Formula & Space group & System & Theory & Lowest optical phonon at the zone centre (negative if imaginary) [cm⁻¹] \\
\hline
cubic rhenium trioxide & - & +2% [001] uniaxial strain, lateral dimensions fixed & GGA-PBEsol & 318.4 \\
hexagonal TiSiC$_{2}$ & No. 186 & - & PET-OMAD-S (machine-learned potential) & 103.8 \\
orthorhombic BAlAsSb & No. 25 & - & DFT-LDA & 84.20 \\
half-Heusler BiNiSc & - & (001) in-plane biaxial strain of -2.4% & SevenNet-0 (machine-learned potential) & 134.4 \\
Au3Cd & Pm-3m & - & optB88-vdW & 70.08 \\
rhombohedral In$_{3}$TiO$_{6}$ & No. 146 & - & PET-OMat-S (machine-learned potential) & 102.4 \\
MgCdZnS3 & P3m1 & - & PET-OMAD-S+D3(BJ) (machine-learned potential) & 27.95 \\
rock-salt SnP & Fm-3m & -4.5% uniaxial strain along [001] & r2SCAN meta-GGA & 36.76 \\
Pb3Zr2TiO9 & Amm2 & - & GGA-PBE & -108.8 \\
tetragonal SnSiGe$_{2}$ & No. 122 & (001) in-plane biaxial strain of -3% & GFN1-xTB (tight binding) & 33.63 \\
trigonal ZnCdSSe & No. 156 & - & GGA-PBE & 45.14 \\
TeSe & P3221 & +1.6% biaxial strain in the (0001) plane, other dimensions held & PET-OMat-S+D3(BJ) (machine-learned potential) & 39.57 \\
1T-TaSe2 & P-3m1 & -1.5% biaxial strain in the (0001) plane & rev-vdW-DF2 & 152.9 \\
tetragonal GeZrO$_{4}$ & No. 115 & - & GGA-PBEsol & -79.22 \\
orthorhombic Al$_{2}$Ga$_{3}$N$_{2}$As$_{3}$ & No. 44 & - & PET-MAD-S 1.6 (machine-learned potential) & 82.20 \\
KAg2BN2 & I4/mmm & - & PET-OMat-S (machine-learned potential) & -34.30 \\